First-principles data

crystal & system & method & theoretical minimum vertical band gap [eV] & experimental value \\
\hline
h-magnesium oxide & +2.25% strain applied along the [0001] axis & GGA-PBE & 3.186 & unstrained MgO (Fm-3m): band gap = 7.7 eV (approximate) \\